Simulation summary

r2SCAN+U gives Li2TiSiO5 (P4/nmm) a bulk elastic modulus of 114 GPa.
HSE06 gives Cs2ThTe3 (C2/m) a magnetic moment of 0.00 μB/atom.
r2SCAN with independent particles and HSE06's gap, at long wavelengths predicts that BaCa₂(AsO₄)₂ (R3̄) (gap: HSE06, wavelength: 589, thickness: 500) has an index of refraction n(λ → ∞) at the independent-particle level of 1.78 and a Δn(ω→0) in the IPA of 0.004.
r2SCAN gives CeCuAl₄ (Cmcm) a formation energy per atom of -0.40 eV/atom.
r2SCAN+rVV10 predicts that Mg₂In₂SeS₄ (P3̄m1) has a lattice thermal conductivity along the a axis at 300 K from the Boltzmann transport equation with r2SCAN of 9.02 W/mK, a b-axis lattice thermal conductivity at 300 K from the Boltzmann transport equation with r2SCAN of 9.02 W/mK, a r2SCAN BTE lattice thermal conductivity along c at 300 K of 1.60 W/mK, a phonon MFP at 50% of cumulative κ_L at 300 K from the Boltzmann transport equation with r2SCAN of 42.1 nm, an average lattice thermal conductivity κ_L at 300 K without isotope scattering (Boltzmann transport equation, r2SCAN) of 6.61 W/mK and a r2SCAN BTE 4ph share of heat-carrying phonon scattering at T = 300 K of 10.5 %.
r2SCAN gives Ba₃Nb₂S₇ (I4/mmm) a formation energy per atom of -1.84 eV/atom.
PBEsol gives Sc₇Ga₂Te₂ (C2/m) a formation energy per atom of -0.74 eV/atom.
r2SCAN, for the best-conducting or the mean polarisation predicts that vanadium ditelluride (P3̄m1) (remark: above a zero of ε1 at 0.30 eV that is too damped to count) has a lowest plasmon resonance energy (max-conductivity or avg. polarization) of 18.08 eV.